Simulation summary

rev-vdW-DF2 predicts that MoCl adsorbed on the Si-terminated (112) surface of tetragonal MoSi₂ precovered with Si at 7.3 nm⁻² (cell cross-section 1.24 nm^2) (remark: the surface itself rearranges; the layer rearranges into a higher form than its reference, and a lower one may exist; the search may have missed a lower arrangement of the layer) has a nearest surface Si distance from adsorbate Mo of 2.48 angstrom, a minimum Mo-Mo bond length between adsorbate and surface of 3.20 angstrom and a d_Mo–Cl of the adsorbed species of 2.39 angstrom.